## two-atom system of uncharged B and Ge in free space, lowest electronic state identified
scalar-relativistic r2SCAN results
energy of the next electron configuration found above the lowest at 1 Å separation: 0.70 eV
energy of the next electron configuration found above the lowest at 1.1 Å separation: 0.17 eV
energy of the next electron configuration found above the lowest at 1.2 Å separation: 0.41 eV
energy of the next electron configuration found above the lowest at 1.3 Å separation: 0.99 eV
energy of the next electron configuration found above the lowest at 1.4 Å separation: 0.65 eV
energy of the next electron configuration found above the lowest at 1.5 Å separation: 0.14 eV

## an isolated pair of neutral Sb and Hf atoms, lowest electronic state found
scalar-relativistic r2SCAN results
energy of the next electron configuration found above the lowest at 1.1 Å separation: 0.50 eV
energy of the next electron configuration found above the lowest at 1.3 Å separation: 0.88 eV
energy of the next electron configuration found above the lowest at 1.4 Å separation: 0.04 eV
energy of the next electron configuration found above the lowest at 1.5 Å separation: 0.34 eV
energy of the next electron configuration found above the lowest at 1.6 Å separation: 0.61 eV
energy of the next electron configuration found above the lowest at 1.8 Å separation: 0.23 eV

## an isolated pair of neutral Mn and Cs atoms, lowest electronic state found
scalar-relativistic r2SCAN results
energy of the next electron configuration found above the lowest at 1.2 Å separation: 0.34 eV
energy of the next electron configuration found above the lowest at 1.3 Å separation: 0.10 eV
energy of the next electron configuration found above the lowest at 1.4 Å separation: 0.01 eV
energy of the next electron configuration found above the lowest at 1.5 Å separation: 0.18 eV
energy of the next electron configuration found above the lowest at 1.6 Å separation: 0.30 eV
energy of the next electron configuration found above the lowest at 1.8 Å separation: 0.01 eV

## two-atom system of uncharged Nb and Pd in free space, lowest electronic state identified
scalar-relativistic r2SCAN results
energy of the next electron configuration found above the lowest at 1.5 Å separation: 0.63 eV
energy of the next electron configuration found above the lowest at 1.6 Å separation: 0.66 eV
energy of the next electron configuration found above the lowest at 1.8 Å separation: 0.37 eV
energy of the next electron configuration found above the lowest at 2 Å separation: 0.17 eV
energy of the next electron configuration found above the lowest at 2.2 Å separation: 0.10 eV

## two-atom system of uncharged K and Tc in free space, lowest electronic state identified
scalar-relativistic r2SCAN results
energy of the next electron configuration found above the lowest at 1.3 Å separation: 0.03 eV
energy of the next electron configuration found above the lowest at 1.4 Å separation: 0.03 eV
energy of the next electron configuration found above the lowest at 1.5 Å separation: 0.03 eV
energy of the next electron configuration found above the lowest at 1.6 Å separation: 0.25 eV
energy of the next electron configuration found above the lowest at 1.8 Å separation: 0.37 eV
energy of the next electron configuration found above the lowest at 2 Å separation: 0.01 eV

## two-atom system of uncharged W and Os in free space, lowest electronic state identified
scalar-relativistic r2SCAN results
energy of the next electron configuration found above the lowest at 1.8 Å separation: 0.14 eV
energy of the next electron configuration found above the lowest at 2 Å separation: 0.09 eV

## two-atom system of uncharged Ga and Kr in free space, lowest electronic state identified
scalar-relativistic r2SCAN results
energy of the next electron configuration found above the lowest at 0.25 Å separation: 0.78 eV
energy of the next electron configuration found above the lowest at 0.4 Å separation: 0.74 eV
energy of the next electron configuration found above the lowest at 0.5 Å separation: 0.78 eV
energy of the next electron configuration found above the lowest at 0.6 Å separation: 0.48 eV
energy of the next electron configuration found above the lowest at 0.7 Å separation: 0.61 eV
energy of the next electron configuration found above the lowest at 0.8 Å separation: 0.92 eV

## two-atom system of uncharged Ga and Nb in free space, lowest electronic state identified
scalar-relativistic r2SCAN results
energy of the next electron configuration found above the lowest at 0.3 Å separation: 0.58 eV
energy of the next electron configuration found above the lowest at 0.35 Å separation: 0.58 eV
energy of the next electron configuration found above the lowest at 0.6 Å separation: 0.23 eV
energy of the next electron configuration found above the lowest at 0.7 Å separation: 0.02 eV
energy of the next electron configuration found above the lowest at 0.8 Å separation: 0.01 eV
energy of the next electron configuration found above the lowest at 0.9 Å separation: 0.29 eV

## two-atom system of uncharged N and Br in free space, lowest electronic state identified
scalar-relativistic r2SCAN results
energy of the next electron configuration found above the lowest at 0.125 Å separation: 0.49 eV
energy of the next electron configuration found above the lowest at 0.15 Å separation: 0.17 eV
energy of the next electron configuration found above the lowest at 0.2 Å separation: 0.27 eV
energy of the next electron configuration found above the lowest at 0.25 Å separation: 0.51 eV
energy of the next electron configuration found above the lowest at 0.3 Å separation: 0.18 eV
energy of the next electron configuration found above the lowest at 0.35 Å separation: 0.46 eV

## an isolated pair of neutral Cl and Tc atoms, lowest electronic state found
scalar-relativistic r2SCAN results
energy of the next electron configuration found above the lowest at 0.25 Å separation: 0.89 eV
energy of the next electron configuration found above the lowest at 0.3 Å separation: 0.77 eV
energy of the next electron configuration found above the lowest at 0.35 Å separation: 0.61 eV
energy of the next electron configuration found above the lowest at 0.45 Å separation: 0.91 eV
energy of the next electron configuration found above the lowest at 0.5 Å separation: 0.01 eV
energy of the next electron configuration found above the lowest at 0.6 Å separation: 0.35 eV

## two-atom system of uncharged Cu and W in free space, lowest electronic state identified
scalar-relativistic r2SCAN results
energy of the next electron configuration found above the lowest at 2.2 Å separation: 0.92 eV

## an isolated pair of neutral Mg and Hf atoms, lowest electronic state found
scalar-relativistic r2SCAN results
energy of the next electron configuration found above the lowest at 0.7 Å separation: 0.99 eV
energy of the next electron configuration found above the lowest at 0.8 Å separation: 0.84 eV
energy of the next electron configuration found above the lowest at 0.9 Å separation: 0.13 eV
energy of the next electron configuration found above the lowest at 1 Å separation: 0.46 eV
energy of the next electron configuration found above the lowest at 1.1 Å separation: 0.92 eV
energy of the next electron configuration found above the lowest at 1.2 Å separation: 0.63 eV

## an isolated pair of neutral He and Ru atoms, lowest electronic state found
scalar-relativistic r2SCAN results
energy of the next electron configuration found above the lowest at 0.9 Å separation: 0.15 eV
energy of the next electron configuration found above the lowest at 1 Å separation: 0.22 eV
energy of the next electron configuration found above the lowest at 1.1 Å separation: 0.28 eV
energy of the next electron configuration found above the lowest at 1.2 Å separation: 0.31 eV
energy of the next electron configuration found above the lowest at 1.3 Å separation: 0.33 eV
energy of the next electron configuration found above the lowest at 1.4 Å separation: 0.33 eV

## two-atom system of uncharged B and Mg in free space, lowest electronic state identified
scalar-relativistic r2SCAN results
energy of the next electron configuration found above the lowest at 1.2 Å separation: 0.88 eV
energy of the next electron configuration found above the lowest at 1.8 Å separation: 0.39 eV
energy of the next electron configuration found above the lowest at 2 Å separation: 0.10 eV
energy of the next electron configuration found above the lowest at 2.2 Å separation: 0.48 eV

## an isolated pair of neutral Sr and Ba atoms, lowest electronic state found
scalar-relativistic r2SCAN results
energy of the next electron configuration found above the lowest at 1.2 Å separation: 0.22 eV
energy of the next electron configuration found above the lowest at 1.3 Å separation: 0.01 eV
energy of the next electron configuration found above the lowest at 1.4 Å separation: 0.16 eV
energy of the next electron configuration found above the lowest at 1.5 Å separation: 0.22 eV
energy of the next electron configuration found above the lowest at 1.6 Å separation: 0.07 eV
energy of the next electron configuration found above the lowest at 1.8 Å separation: 0.01 eV

## an isolated pair of neutral Cs atoms, lowest electronic state found
scalar-relativistic r2SCAN results
energy of the next electron configuration found above the lowest at 3.75 Å separation: 0.50 eV
energy of the next electron configuration found above the lowest at 4 Å separation: 0.48 eV

## an isolated pair of neutral Li and Ca atoms, lowest electronic state found
scalar-relativistic r2SCAN results
energy of the next electron configuration found above the lowest at 2.8 Å separation: 0.25 eV
energy of the next electron configuration found above the lowest at 3 Å separation: 0.41 eV

## two-atom system of uncharged Na and Cd in free space, lowest electronic state identified
scalar-relativistic r2SCAN results
energy of the next electron configuration found above the lowest at 0.9 Å separation: 0.89 eV
energy of the next electron configuration found above the lowest at 1 Å separation: 0.28 eV
energy of the next electron configuration found above the lowest at 1.1 Å separation: 0.52 eV
energy of the next electron configuration found above the lowest at 1.2 Å separation: 0.32 eV
energy of the next electron configuration found above the lowest at 1.3 Å separation: 0.18 eV
energy of the next electron configuration found above the lowest at 1.4 Å separation: 0.08 eV

## two-atom system of uncharged O and Se in free space, lowest electronic state identified
scalar-relativistic r2SCAN results
energy of the next electron configuration found above the lowest at 0.15 Å separation: 0.14 eV
energy of the next electron configuration found above the lowest at 0.2 Å separation: 0.57 eV
energy of the next electron configuration found above the lowest at 0.25 Å separation: 0.76 eV
energy of the next electron configuration found above the lowest at 0.4 Å separation: 0.98 eV
energy of the next electron configuration found above the lowest at 0.45 Å separation: 0.24 eV
energy of the next electron configuration found above the lowest at 0.5 Å separation: 0.26 eV

## two-atom system of uncharged Be and Na in free space, lowest electronic state identified
scalar-relativistic r2SCAN results
energy of the next electron configuration found above the lowest at 2 Å separation: 0.14 eV
energy of the next electron configuration found above the lowest at 2.2 Å separation: 0.38 eV
energy of the next electron configuration found above the lowest at 2.4 Å separation: 0.57 eV
energy of the next electron configuration found above the lowest at 2.6 Å separation: 0.73 eV

## two-atom system of uncharged La and Bi in free space, lowest electronic state identified
scalar-relativistic r2SCAN results
energy of the next electron configuration found above the lowest at 0.4 Å separation: 0.28 eV
energy of the next electron configuration found above the lowest at 0.45 Å separation: 0.44 eV
energy of the next electron configuration found above the lowest at 0.5 Å separation: 0.32 eV
energy of the next electron configuration found above the lowest at 0.6 Å separation: 0.76 eV
energy of the next electron configuration found above the lowest at 0.7 Å separation: 0.47 eV
energy of the next electron configuration found above the lowest at 0.8 Å separation: 0.23 eV

## two-atom system of uncharged Ge and Nb in free space, lowest electronic state identified
scalar-relativistic r2SCAN results
energy of the next electron configuration found above the lowest at 0.35 Å separation: 0.92 eV
energy of the next electron configuration found above the lowest at 0.4 Å separation: 0.10 eV
energy of the next electron configuration found above the lowest at 0.45 Å separation: 0.33 eV
energy of the next electron configuration found above the lowest at 0.6 Å separation: 0.07 eV
energy of the next electron configuration found above the lowest at 0.7 Å separation: 0.60 eV
energy of the next electron configuration found above the lowest at 1 Å separation: 0.82 eV

## two-atom system of uncharged O and W in free space, lowest electronic state identified
scalar-relativistic r2SCAN results
energy of the next electron configuration found above the lowest at 1 Å separation: 0.05 eV
energy of the next electron configuration found above the lowest at 1.1 Å separation: 0.64 eV
energy of the next electron configuration found above the lowest at 1.2 Å separation: 0.72 eV
energy of the next electron configuration found above the lowest at 1.3 Å separation: 0.77 eV
energy of the next electron configuration found above the lowest at 1.4 Å separation: 0.80 eV
energy of the next electron configuration found above the lowest at 1.5 Å separation: 0.80 eV

## two-atom system of uncharged Rb and Re in free space, lowest electronic state identified
scalar-relativistic r2SCAN results
energy of the next electron configuration found above the lowest at 0.35 Å separation: 0.01 eV
energy of the next electron configuration found above the lowest at 0.9 Å separation: 0.66 eV
energy of the next electron configuration found above the lowest at 1 Å separation: 0.34 eV
energy of the next electron configuration found above the lowest at 1.1 Å separation: 0.93 eV
energy of the next electron configuration found above the lowest at 1.2 Å separation: 0.97 eV
energy of the next electron configuration found above the lowest at 1.3 Å separation: 0.76 eV

## an isolated pair of neutral Sc and Sb atoms, lowest electronic state found
scalar-relativistic r2SCAN results
energy of the next electron configuration found above the lowest at 0.3 Å separation: 0.66 eV
energy of the next electron configuration found above the lowest at 0.35 Å separation: 0.38 eV
energy of the next electron configuration found above the lowest at 0.4 Å separation: 0.43 eV
energy of the next electron configuration found above the lowest at 0.45 Å separation: 0.72 eV
energy of the next electron configuration found above the lowest at 0.5 Å separation: 0.43 eV
energy of the next electron configuration found above the lowest at 0.9 Å separation: 0.02 eV

## two-atom system of uncharged Rh and Cd in free space, lowest electronic state identified
scalar-relativistic r2SCAN results
energy of the next electron configuration found above the lowest at 0.35 Å separation: 0.15 eV
energy of the next electron configuration found above the lowest at 0.4 Å separation: 0.36 eV
energy of the next electron configuration found above the lowest at 0.45 Å separation: 0.31 eV
energy of the next electron configuration found above the lowest at 0.5 Å separation: 0.90 eV
energy of the next electron configuration found above the lowest at 0.9 Å separation: 0.82 eV
energy of the next electron configuration found above the lowest at 1 Å separation: 0.38 eV

## two-atom system of uncharged He and La in free space, lowest electronic state identified
scalar-relativistic r2SCAN results
energy of the next electron configuration found above the lowest at 1.5 Å separation: 0.45 eV
energy of the next electron configuration found above the lowest at 1.6 Å separation: 0.33 eV
energy of the next electron configuration found above the lowest at 1.8 Å separation: 0.17 eV
energy of the next electron configuration found above the lowest at 2 Å separation: 0.07 eV
energy of the next electron configuration found above the lowest at 2.2 Å separation: 0.03 eV
energy of the next electron configuration found above the lowest at 2.4 Å separation: 0.01 eV

## an isolated pair of neutral Ne and Re atoms, lowest electronic state found
scalar-relativistic r2SCAN results
energy of the next electron configuration found above the lowest at 1.3 Å separation: 0.71 eV
energy of the next electron configuration found above the lowest at 1.4 Å separation: 0.73 eV
energy of the next electron configuration found above the lowest at 1.5 Å separation: 0.62 eV
energy of the next electron configuration found above the lowest at 1.6 Å separation: 0.16 eV
energy of the next electron configuration found above the lowest at 1.8 Å separation: 0.81 eV

## two-atom system of uncharged Al and Hg in free space, lowest electronic state identified
scalar-relativistic r2SCAN results
energy of the next electron configuration found above the lowest at 2.4 Å separation: 0.74 eV
energy of the next electron configuration found above the lowest at 2.6 Å separation: 0.53 eV

## two-atom system of uncharged Rh and Te in free space, lowest electronic state identified
scalar-relativistic r2SCAN results
energy of the next electron configuration found above the lowest at 1.8 Å separation: 0.12 eV
energy of the next electron configuration found above the lowest at 2 Å separation: 0.06 eV
energy of the next electron configuration found above the lowest at 2.2 Å separation: 0.03 eV

## two-atom system of uncharged C and S in free space, lowest electronic state identified
scalar-relativistic r2SCAN results
remark: the basis may hold a barely bound electron too tightly
energy of the next electron configuration found above the lowest at 0.15 Å separation: 0.09 eV

## two-atom system of uncharged F and Zr in free space, lowest electronic state identified
scalar-relativistic r2SCAN results
energy of the next electron configuration found above the lowest at 1.2 Å separation: 0.09 eV
energy of the next electron configuration found above the lowest at 1.3 Å separation: 0.02 eV
energy of the next electron configuration found above the lowest at 1.4 Å separation: 0.04 eV
energy of the next electron configuration found above the lowest at 1.6 Å separation: 0.07 eV